DFT results

| Compound | Space group | Case | Functional | Remark | Result |
|---|---|---|---|---|---|
| a-Si3N4 with an areal density of 4.3 per nm² for NH2 and 4.3 per nm² for NH | - | reaction N-H* + TiCl4 → N-TiCl3* + HCl at a full inhibitor layer of acetic acid (bound by AcOH + NH2* → C2H3O2* + NH3; 4.3 per nm²), 1.16 nm² periodic slab, gas held at 10 Pa | transition-state theory on optB88-vdW//r2SCAN+rVV10 | not checked against measurements; its edge-sharing tetrahedra may be unusually reactive; one patch of a glass that a learned potential made; the slab has a lower form; with estimated vibrations | Arrhenius activation energy for reaction from the adsorbed state (250 °C) 1.30 eV; log10 of the first-order rate constant for reaction of the adsorbed species, in s⁻¹, at 250 °C 0.5; log10(k_rev/s⁻¹) at 250 °C 8.8; log10 of the reactive uptake coefficient at 250 °C -6.7 |
| gaseous CH3CH(CH3)NCH2 | - | 10 Pa in N2 diluent (100 Pa) | unimolecular rate theory on ωB97M-V//PBE0-D3(BJ) | this method missed its lab check on main-group rates; faster routes may be missing | log10(k_max / s⁻¹) for total one-step unimolecular decomposition at 100 °C, with k_max an upper bound -22.6; log10(k_max / s⁻¹) for total one-step unimolecular decomposition at 200 °C, with k_max an upper bound -13.6; log10(k_max / s⁻¹) for total one-step unimolecular decomposition at 300 °C, with k_max an upper bound -7.8; log10(k_max / s⁻¹) for total one-step unimolecular decomposition at 400 °C, with k_max an upper bound -3.7; lower bound on decomposition temperature T_dec, defined by a total one-step unimolecular rate of 0.01 s⁻¹ 455 °C |
| dissociation of adsorbed RuH2(PF3)2 into adsorbed RuH2(PF3) and PF3 on the Al-terminated RuAl(100) surface precovered with 7.4 aluminum atoms per nm² | - | slab area 1.07 × 10⁻¹⁴ cm² per cell | harmonic transition-state theory on r2SCAN+rVV10//rev-vdW-DF2 | the same calculation in rev-vdW-DF2 missed its lab check on clean surfaces' barriers | log10 of the rate constant of the forward reaction in s⁻¹ at 200 °C 2.3; log10 of the rate constant of the forward reaction in s⁻¹ at 300 °C 4.2; log10 of the rate constant of the forward reaction in s⁻¹ at 400 °C 5.6; log10(k_rev/s⁻¹) at 300 °C, per site at unit coverages 5.2 |
| near-interface regular oxygen atom, a-HfO2 on a-InGaZnO4 | - | 3.3 Å into the amorphous HfO2 from interface 2, total charge +1, reaction: O-H → H on another O, sought towards the channel's middle | HSE | one path at one site in one model; the reactants have a lower arrangement; not checked against measurements | forward activation energy 0.09 eV |
| AlHCl adsorbed on Mo(110) | - | - | optB88-vdW//rev-vdW-DF2 | the same calculation in rev-vdW-DF2 missed its lab check; some starts fell apart, so it may be short-lived | formation energy referenced to solid aluminum and HCl gas -2.95 eV |
| H out-diffusion at the Al/Ni-terminated NiAl(110) surface | - | the most weakly bound atom of an adsorbed layer of 10.0 H atoms/nm² (7 per cell), with the others left on the surface, from its most stable site up to 2.15 Å deep to that on the surface, no tunneling | rev-vdW-DF2 + harmonic transition-state theory | not checked against measurements | lg(k/s⁻¹) at 200 °C 8.2; lg(k/s⁻¹) at 300 °C 9.0; lg(k/s⁻¹) at 400 °C 9.6 |
| [In(H2O)6]³⁺(aq) + H2PO2⁻(aq) ⇌ [In(H2PO2)(H2O)5]²⁺(aq) + H2O | - | ligand, in any protonation state: hypophosphite | ωB97M-V/SMD//B3LYP-D4 with 12 explicit outer waters | this method missed its lab check; the method's mean absolute error on like measurements is 1.8 log units | log10 of the stability constant at 25 °C 4.1; ΔG°_rxn(25 °C) -23.5 kJ mol⁻¹ |
| α-alumina | R-3c, rhombohedral | Zn-for-Al substitution complexed with a C-for-Al substitution, charge 0, C1 symmetry, local vibrational mode: the highest of 3 | r²SCAN | its lab check passed, but had no case like this | ¹²C→¹³C isotope shift of the harmonic frequency for the defect's C atom -42.7 cm^-1; Δω_harm (¹⁶O → ¹⁸O at an O site 1.27 Å from the defect C) -14.8 cm^-1 |
| amorphous SiO2 with 4.1 OH per nm² | - | band of the rock of CH3 bonded to Si (mixed with the motion of the slab's own bonds; antisymmetric Si-C stretch of CH3 bonded to Si; the 3rd highest in wavenumber of 3 such; one mode per cell) at the reacting site after the step O-H* + O-SiMe2(NMe2)* → (O)2SiMe2* + HNMe2 (earlier: SiMe2(NMe2)2 binds at O-H and loses NMe2 as HNMe2), 1.5 nm² cell | rev-vdW-DF2 | not checked against measurements; one small patch, and a learned potential made the glass; the product may have lower forms; less sure, as it couples to atoms that were held | infrared band strength per cell for out-of-plane polarisation 1.8 km/mol |
| one Ir atom on free-standing monolayer 1H-MoS2 with one S vacancy in the upper face | - | - | RPBE on r2SCAN+rVV10 geometries | the same calculation in r2SCAN+rVV10 missed its lab check | adsorption energy at the most stable site, relative to the isolated atom (positive = bound) 4.39 eV; penetration transition-state energy vs. free atom -0.03 eV; energy at the global minimum site vs. adatom on the pristine sheet -1.95 eV; energy at the through-sheet saddle point with respect to an adatom on the defect-free sheet 2.41 eV |
| reaction Rh(MeCp)* + O* → Rh* + cyclo[C(CH3)(O)CHCHCHCH]* on Rh(211) | - | - | RPBE//rev-vdW-DF2 | the saddle is only one stage's, and another may be higher; a much lower path may exist; DFT didn't follow the whole path | activation energy E_a (reference: reactants adsorbed separately) 2.25 eV |
| an N dangling bond (backed by two Si and one Ga) near the interface of Si3N4 on the polar faces of Al0.25Ga0.75N | - | 1.1 Å into the amorphous Si3N4 from interface 1, the metal face, (0001), of Al0.25Ga0.75N against Si3N4 | HSE | one site in one model; this method missed its lab check | E(+1/0) − E_V, with E_V of Al0.25Ga0.75N 1.51 eV; (+1/0) charge transition level below the CBM of Al0.25Ga0.75N 2.21 eV; (+1/0) charge transition level above the a-Si3N4 VBM 0.82 eV; (+1/0) charge transition level below the CBM of amorphous Si3N4 3.62 eV; E(0/-1) − E_V, with E_V of Al0.25Ga0.75N 1.74 eV; (0/-1) charge transition level below the CBM of Al0.25Ga0.75N 1.98 eV |
| a-InZnO (In:Zn = 1:3) | - | Zn atom (bonded to 5 O at 2.00 to 2.15 Å), non-defective cell, melt-quench realization 4 | LAK on r2SCAN geometries | such values missed their lab check; a learned potential made the glass | ⁶⁷Zn quadrupole coupling C_Q (eQV_zz/h) 13.6 MHz |
| reaction CH2CCCH2CHC* + O* → CH2CCCHCHC* + OH* on the Ir(211) surface | - | - | RPBE//rev-vdW-DF2 | not checked against measurements | energy of reaction with all species adsorbed separately 0.22 eV |
| a Si vacancy near the interface of Si3N4 on Si(001) | - | 1.1 Å into the Si from interface 2, at a site bonded to 2 N + 2 Si | HISS | one site in one model; includes a wider rearrangement of the stack; the same calculation in HSE06 missed its lab check | defect level (+2/-1) above E_V of silicon 0.84 eV; defect level (-1/-2) above E_V of silicon 1.21 eV |
| the Σ21 (111) twist grain boundary in fluorite NiSi2 | - | - | GGA-PBEsol | not checked against measurements | excess energy of the grain boundary per unit area 0.778 J/m^2 |